Calculations on gaseous ZnMe(SiMe3) (name: methyl(trimethylsilyl)zinc) with binary-encounter-Bethe (BEB) theory on Hartree-Fock orbitals with an ωB97M-V threshold (remark: not checked against measurements) yield an electron-impact ionization rate coefficient (Maxwellian electrons, kT = 2 eV) of 6.3e-16 m³/s, an electron-impact ionization rate coefficient (Maxwellian electrons, kT = 3 eV) of 4.4e-15 m³/s, an electron-impact ionization rate coefficient (Maxwellian electrons, kT = 5 eV) of 2.6e-14 m³/s and an electron-impact ionization rate coefficient (Maxwellian electrons, kT = 10 eV) of 1.3e-13 m³/s. With binary-encounter-Bethe (BEB) theory on Hartree-Fock orbitals with an ωB97M-V threshold, we obtain for gaseous (SiMeCl2)2 (name: 1,1,2,2-tetrachloro-1,2-dimethyldisilane) (remark: not checked against measurements) an electron-impact ionization rate coefficient (Maxwellian electrons, kT = 2 eV) of 3.4e-16 m³/s, an electron-impact ionization rate coefficient (Maxwellian electrons, kT = 3 eV) of 3.4e-15 m³/s, an electron-impact ionization rate coefficient (Maxwellian electrons, kT = 5 eV) of 2.6e-14 m³/s and an electron-impact ionization rate coefficient (Maxwellian electrons, kT = 10 eV) of 1.5e-13 m³/s. Calculations on gaseous Ta(iPr)Cl4 (name: tetrachloro(isopropyl)tantalum) with binary-encounter-Bethe (BEB) theory on Hartree-Fock orbitals with an ωB97M-V threshold (remark: not checked against measurements; Hartree-Fock's electronic state may differ from DFT's) yield an electron-impact ionization rate coefficient (Maxwellian electrons, kT = 2 eV) of 3.2e-16 m³/s, an electron-impact ionization rate coefficient (Maxwellian electrons, kT = 3 eV) of 3.3e-15 m³/s, an electron-impact ionization rate coefficient (Maxwellian electrons, kT = 5 eV) of 2.6e-14 m³/s and an electron-impact ionization rate coefficient (Maxwellian electrons, kT = 10 eV) of 1.5e-13 m³/s. With binary-encounter-Bethe (BEB) theory on Hartree-Fock orbitals with an ωB97M-V threshold, we obtain for gaseous GeClBr (name: bromochlorogermylene) (remark: not checked against measurements) an electron-impact ionization rate coefficient (Maxwellian electrons, kT = 2 eV) of 3e-16 m³/s, an electron-impact ionization rate coefficient (Maxwellian electrons, kT = 3 eV) of 2.6e-15 m³/s, an electron-impact ionization rate coefficient (Maxwellian electrons, kT = 5 eV) of 1.7e-14 m³/s and an electron-impact ionization rate coefficient (Maxwellian electrons, kT = 10 eV) of 8.3e-14 m³/s. Calculations on gaseous IrO(OH)2 (name: dihydroxooxoiridium) with binary-encounter-Bethe (BEB) theory on Hartree-Fock orbitals with an ωB97M-V threshold (remark: not checked against measurements; Hartree-Fock's electronic state may differ from DFT's) yield an electron-impact ionization rate coefficient (Maxwellian electrons, kT = 2 eV) of 1.2e-16 m³/s, an electron-impact ionization rate coefficient (Maxwellian electrons, kT = 3 eV) of 1.2e-15 m³/s, an electron-impact ionization rate coefficient (Maxwellian electrons, kT = 5 eV) of 8.8e-15 m³/s and an electron-impact ionization rate coefficient (Maxwellian electrons, kT = 10 eV) of 5.3e-14 m³/s. Calculations on gaseous SiH2Me (name: dihydrido(methyl)silicon) with binary-encounter-Bethe (BEB) theory on Hartree-Fock orbitals with an ωB97M-V threshold (remark: not checked against measurements) yield an electron-impact ionization rate coefficient (Maxwellian electrons, kT = 2 eV) of 3.9e-16 m³/s, an electron-impact ionization rate coefficient (Maxwellian electrons, kT = 3 eV) of 2.4e-15 m³/s, an electron-impact ionization rate coefficient (Maxwellian electrons, kT = 5 eV) of 1.3e-14 m³/s and an electron-impact ionization rate coefficient (Maxwellian electrons, kT = 10 eV) of 5.8e-14 m³/s. Calculations on gaseous TaPhF4 (name: tetrafluoro(phenyl)tantalum) with binary-encounter-Bethe (BEB) theory on Hartree-Fock orbitals with an ωB97M-V threshold (remark: not checked against measurements; Hartree-Fock's electronic state may differ from DFT's) yield an electron-impact ionization rate coefficient (Maxwellian electrons, kT = 2 eV) of 3.2e-16 m³/s, an electron-impact ionization rate coefficient (Maxwellian electrons, kT = 3 eV) of 2.5e-15 m³/s, an electron-impact ionization rate coefficient (Maxwellian electrons, kT = 5 eV) of 1.7e-14 m³/s and an electron-impact ionization rate coefficient (Maxwellian electrons, kT = 10 eV) of 1e-13 m³/s. Calculations on gaseous Ru(PhEt) (name: (ethylbenzene)ruthenium) with binary-encounter-Bethe (BEB) theory on Hartree-Fock orbitals with an ωB97M-V threshold (remark: not checked against measurements; Hartree-Fock's electronic state may differ from DFT's) yield an electron-impact ionization rate coefficient (Maxwellian electrons, kT = 2 eV) of 2.1e-15 m³/s, an electron-impact ionization rate coefficient (Maxwellian electrons, kT = 3 eV) of 1e-14 m³/s, an electron-impact ionization rate coefficient (Maxwellian electrons, kT = 5 eV) of 4.8e-14 m³/s and an electron-impact ionization rate coefficient (Maxwellian electrons, kT = 10 eV) of 2e-13 m³/s. Calculations on gaseous Se(SMe)2 (name: bis(methanethiolato)selenium) with binary-encounter-Bethe (BEB) theory on Hartree-Fock orbitals with an ωB97M-V threshold (remark: not checked against measurements) yield an electron-impact ionization rate coefficient (Maxwellian electrons, kT = 2 eV) of 8e-16 m³/s, an electron-impact ionization rate coefficient (Maxwellian electrons, kT = 3 eV) of 5.4e-15 m³/s, an electron-impact ionization rate coefficient (Maxwellian electrons, kT = 5 eV) of 3e-14 m³/s and an electron-impact ionization rate coefficient (Maxwellian electrons, kT = 10 eV) of 1.4e-13 m³/s. Calculations on gaseous TiCp2Cl2 (name: dichlorobis(cyclopentadienyl)titanium) with binary-encounter-Bethe (BEB) theory on Hartree-Fock orbitals with an ωB97M-V threshold (remark: not checked against measurements; Hartree-Fock's electronic state may differ from DFT's) yield an electron-impact ionization rate coefficient (Maxwellian electrons, kT = 2 eV) of 9.5e-16 m³/s, an electron-impact ionization rate coefficient (Maxwellian electrons, kT = 3 eV) of 7e-15 m³/s, an electron-impact ionization rate coefficient (Maxwellian electrons, kT = 5 eV) of 4.3e-14 m³/s and an electron-impact ionization rate coefficient (Maxwellian electrons, kT = 10 eV) of 2.1e-13 m³/s. Calculations on gaseous ZrCl3(OMe) (name: trichloro(methoxo)zirconium) with binary-encounter-Bethe (BEB) theory on Hartree-Fock orbitals with an ωB97M-V threshold (remark: not checked against measurements; Hartree-Fock's electronic state may differ from DFT's) yield an electron-impact ionization rate coefficient (Maxwellian electrons, kT = 2 eV) of 2e-16 m³/s, an electron-impact ionization rate coefficient (Maxwellian electrons, kT = 3 eV) of 2.2e-15 m³/s, an electron-impact ionization rate coefficient (Maxwellian electrons, kT = 5 eV) of 1.8e-14 m³/s and an electron-impact ionization rate coefficient (Maxwellian electrons, kT = 10 eV) of 1e-13 m³/s. With binary-encounter-Bethe (BEB) theory on Hartree-Fock orbitals with an ωB97M-V threshold, we obtain for gaseous Al(NCO) (name: (isocyanato)aluminium) (remark: not checked against measurements) an electron-impact ionization rate coefficient (Maxwellian electrons, kT = 2 eV) of 3.3e-16 m³/s, an electron-impact ionization rate coefficient (Maxwellian electrons, kT = 3 eV) of 2.2e-15 m³/s, an electron-impact ionization rate coefficient (Maxwellian electrons, kT = 5 eV) of 1.2e-14 m³/s and an electron-impact ionization rate coefficient (Maxwellian electrons, kT = 10 eV) of 5.6e-14 m³/s. Calculations on gaseous RuI(CO)2 (name: dicarbonyliodoruthenium) with binary-encounter-Bethe (BEB) theory on Hartree-Fock orbitals with an ωB97M-V threshold (remark: not checked against measurements; Hartree-Fock's electronic state may differ from DFT's) yield an electron-impact ionization rate coefficient (Maxwellian electrons, kT = 2 eV) of 7.5e-16 m³/s, an electron-impact ionization rate coefficient (Maxwellian electrons, kT = 3 eV) of 4.9e-15 m³/s, an electron-impact ionization rate coefficient (Maxwellian electrons, kT = 5 eV) of 2.6e-14 m³/s and an electron-impact ionization rate coefficient (Maxwellian electrons, kT = 10 eV) of 1.2e-13 m³/s. Calculations on gaseous SiCl3I (name: trichloroiodosilane) with binary-encounter-Bethe (BEB) theory on Hartree-Fock orbitals with an ωB97M-V threshold (remark: not checked against measurements) yield an electron-impact ionization rate coefficient (Maxwellian electrons, kT = 2 eV) of 4.2e-16 m³/s, an electron-impact ionization rate coefficient (Maxwellian electrons, kT = 3 eV) of 3.6e-15 m³/s, an electron-impact ionization rate coefficient (Maxwellian electrons, kT = 5 eV) of 2.4e-14 m³/s and an electron-impact ionization rate coefficient (Maxwellian electrons, kT = 10 eV) of 1.2e-13 m³/s. With binary-encounter-Bethe (BEB) theory on Hartree-Fock orbitals with an ωB97M-V threshold, we obtain for gaseous ZrF2Cl2 (name: dichlorodifluorozirconium) (remark: not checked against measurements; Hartree-Fock's electronic state may differ from DFT's) an electron-impact ionization rate coefficient (Maxwellian electrons, kT = 2 eV) of 8.6e-17 m³/s, an electron-impact ionization rate coefficient (Maxwellian electrons, kT = 3 eV) of 1.1e-15 m³/s, an electron-impact ionization rate coefficient (Maxwellian electrons, kT = 5 eV) of 9.5e-15 m³/s and an electron-impact ionization rate coefficient (Maxwellian electrons, kT = 10 eV) of 6.1e-14 m³/s. With binary-encounter-Bethe (BEB) theory on Hartree-Fock orbitals with an ωB97M-V threshold, we obtain for gaseous ZrCpBr (name: bromo(cyclopentadienyl)zirconium) (remark: not checked against measurements; Hartree-Fock's electronic state may differ from DFT's) an electron-impact ionization rate coefficient (Maxwellian electrons, kT = 2 eV) of 1.7e-15 m³/s, an electron-impact ionization rate coefficient (Maxwellian electrons, kT = 3 eV) of 8.6e-15 m³/s, an electron-impact ionization rate coefficient (Maxwellian electrons, kT = 5 eV) of 4.1e-14 m³/s and an electron-impact ionization rate coefficient (Maxwellian electrons, kT = 10 eV) of 1.7e-13 m³/s. With binary-encounter-Bethe (BEB) theory on Hartree-Fock orbitals with an ωB97M-V threshold, we obtain for gaseous SbF2Br (name: bromodifluoroantimony) (remark: not checked against measurements) an electron-impact ionization rate coefficient (Maxwellian electrons, kT = 2 eV) of 1.5e-16 m³/s, an electron-impact ionization rate coefficient (Maxwellian electrons, kT = 3 eV) of 1.4e-15 m³/s, an electron-impact ionization rate coefficient (Maxwellian electrons, kT = 5 eV) of 1e-14 m³/s and an electron-impact ionization rate coefficient (Maxwellian electrons, kT = 10 eV) of 5.7e-14 m³/s. Calculations on gaseous SbCl (name: antimony monochloride) with binary-encounter-Bethe (BEB) theory on Hartree-Fock orbitals with an ωB97M-V threshold (remark: not checked against measurements) yield an electron-impact ionization rate coefficient (Maxwellian electrons, kT = 2 eV) of 6e-16 m³/s, an electron-impact ionization rate coefficient (Maxwellian electrons, kT = 3 eV) of 3.6e-15 m³/s, an electron-impact ionization rate coefficient (Maxwellian electrons, kT = 5 eV) of 1.8e-14 m³/s and an electron-impact ionization rate coefficient (Maxwellian electrons, kT = 10 eV) of 7.5e-14 m³/s. Calculations on gaseous VMe4 (name: tetramethylvanadium) with binary-encounter-Bethe (BEB) theory on Hartree-Fock orbitals with an ωB97M-V threshold (remark: not checked against measurements; Hartree-Fock's electronic state may differ from DFT's) yield an electron-impact ionization rate coefficient (Maxwellian electrons, kT = 2 eV) of 4.7e-16 m³/s, an electron-impact ionization rate coefficient (Maxwellian electrons, kT = 3 eV) of 3.3e-15 m³/s, an electron-impact ionization rate coefficient (Maxwellian electrons, kT = 5 eV) of 2.1e-14 m³/s and an electron-impact ionization rate coefficient (Maxwellian electrons, kT = 10 eV) of 1.1e-13 m³/s. With binary-encounter-Bethe (BEB) theory on Hartree-Fock orbitals with an ωB97M-V threshold, we obtain for gaseous AlH (name: aluminium monohydride) (remark: not checked against measurements) an electron-impact ionization rate coefficient (Maxwellian electrons, kT = 2 eV) of 7.2e-16 m³/s, an electron-impact ionization rate coefficient (Maxwellian electrons, kT = 3 eV) of 3.8e-15 m³/s, an electron-impact ionization rate coefficient (Maxwellian electrons, kT = 5 eV) of 1.6e-14 m³/s and an electron-impact ionization rate coefficient (Maxwellian electrons, kT = 10 eV) of 5.5e-14 m³/s. Calculations on gaseous Co(acac)3 (name: tris(acetylacetonato)cobalt) with binary-encounter-Bethe (BEB) theory on Hartree-Fock orbitals with an ωB97M-V threshold (remark: not checked against measurements; Hartree-Fock's electronic state may differ from DFT's) yield an electron-impact ionization rate coefficient (Maxwellian electrons, kT = 2 eV) of 1.5e-15 m³/s, an electron-impact ionization rate coefficient (Maxwellian electrons, kT = 3 eV) of 9.2e-15 m³/s, an electron-impact ionization rate coefficient (Maxwellian electrons, kT = 5 eV) of 5.3e-14 m³/s and an electron-impact ionization rate coefficient (Maxwellian electrons, kT = 10 eV) of 2.8e-13 m³/s. Calculations on gaseous GeCl2(NH3) (name: amminedichlorogermanium) with binary-encounter-Bethe (BEB) theory on Hartree-Fock orbitals with an ωB97M-V threshold (remark: not checked against measurements) yield an electron-impact ionization rate coefficient (Maxwellian electrons, kT = 2 eV) of 4.2e-16 m³/s, an electron-impact ionization rate coefficient (Maxwellian electrons, kT = 3 eV) of 3.3e-15 m³/s, an electron-impact ionization rate coefficient (Maxwellian electrons, kT = 5 eV) of 2e-14 m³/s and an electron-impact ionization rate coefficient (Maxwellian electrons, kT = 10 eV) of 9.9e-14 m³/s. With binary-encounter-Bethe (BEB) theory on Hartree-Fock orbitals with an ωB97M-V threshold, we obtain for gaseous VCl3(OEt) (name: trichloro(ethoxo)vanadium) (remark: not checked against measurements; Hartree-Fock's electronic state may differ from DFT's) an electron-impact ionization rate coefficient (Maxwellian electrons, kT = 2 eV) of 2.6e-16 m³/s, an electron-impact ionization rate coefficient (Maxwellian electrons, kT = 3 eV) of 2.5e-15 m³/s, an electron-impact ionization rate coefficient (Maxwellian electrons, kT = 5 eV) of 1.9e-14 m³/s and an electron-impact ionization rate coefficient (Maxwellian electrons, kT = 10 eV) of 1.1e-13 m³/s. With binary-encounter-Bethe (BEB) theory on Hartree-Fock orbitals with an ωB97M-V threshold, we obtain for gaseous Mn(iPr-amd) (name: (N,N'-diisopropylacetamidinato)manganese) (remark: not checked against measurements; Hartree-Fock's electronic state may differ from DFT's) an electron-impact ionization rate coefficient (Maxwellian electrons, kT = 2 eV) of 2e-15 m³/s, an electron-impact ionization rate coefficient (Maxwellian electrons, kT = 3 eV) of 9.1e-15 m³/s, an electron-impact ionization rate coefficient (Maxwellian electrons, kT = 5 eV) of 4.3e-14 m³/s and an electron-impact ionization rate coefficient (Maxwellian electrons, kT = 10 eV) of 1.9e-13 m³/s.